Computed values

- Nb₂O₅(010) surface [Pmmn, no. 59], 19.3 Å thick: BLYP (remark: doubtful: it includes the strain energy of another functional's geometry) E_surf 0.30 J/m²
- Cd₃ZnSSe₃(010) surface [Cm, no. 8], 4.2 Å thick: WC (remark: doubtful: it includes the strain energy of another functional's geometry) E_surf 0.31 J/m²